{"compound": "InP (F-43m) with Ti replacing 3.12% of the In atoms (6.1×10²⁰ cm⁻³)", "system": "periodic array of neutral dopants, at the undoped r2SCAN+rVV10 lattice, site symmetry -42m, no spin-orbit coupling", "method": "DFT-r2SCAN", "remark": "not checked against measurements; another form is close in energy, and other methods may prefer it", "mean position of the second-lowest majority-spin-channel Ti-d state in the conduction band with respect to the valence-band top [eV]": 1.97, "lower edge of the second-lowest majority-spin Ti d resonance in the conduction band relative to the valence band maximum [eV]": 1.61, "top of the next-to-lowest majority-spin-channel Ti d band inside the conduction band, referenced to the VBM [eV]": 2.74, "filling of the second majority-spin Ti d level counted up from the lowest, in the conduction band [%]": 0.0, "share on Ti of the second-lowest majority-spin Ti d level in the conduction band [%]": 51}
{"compound": "InAs (F-43m) with Ti replacing 3.12% of the In atoms (5.6×10²⁰ cm⁻³)", "system": "periodic array of neutral dopants, at the undoped r2SCAN+rVV10 lattice, site symmetry -42m, no spin-orbit coupling", "method": "DFT-r2SCAN", "remark": "not checked against measurements; another form is close in energy, and other methods may prefer it", "mean position of the second-lowest majority-spin-channel Ti-d state in the conduction band with respect to the valence-band top [eV]": 1.45, "lower edge of the second-lowest majority-spin Ti d resonance in the conduction band relative to the valence band maximum [eV]": 1.01, "top of the next-to-lowest majority-spin-channel Ti d band inside the conduction band, referenced to the VBM [eV]": 2.38, "filling of the second majority-spin Ti d level counted up from the lowest, in the conduction band [%]": 0.0, "share on Ti of the second-lowest majority-spin Ti d level in the conduction band [%]": 56}